DFT results

formula; system; theory; remark; segregation energy from the film's middle (negative if favorable) [eV per Si]
a free-standing (101) film of 6 cation layers cut from tetragonal (P42/nmc) HfO2; indexed on a 3.6 × 3.6 × 5.2 Å cell, with 2 H2O taken up on each face, doped with 1 Si for Hf per 45 Å² cell, dopants in the outermost cation layer at the face with the lower vacuum level before doping; one-shot HSE06 on r2SCAN+rVV10 orbitals and geometries; "the same calculation in r2SCAN+rVV10 missed its lab check; includes the doped film's leaving its phase"; -0.950
free-standing (111) slab of polar orthorhombic (Pca21) ZrO2 with 6 cation layers; polar axis c, with 1 × (OH⁻ added on the positive face and H⁺ added on the negative face), doped with 1 Si for Zr per 46 Å² cell, dopants in the outermost cation layer at the polarization's positive face; r2SCAN+rVV10; this method missed its lab check; -1.451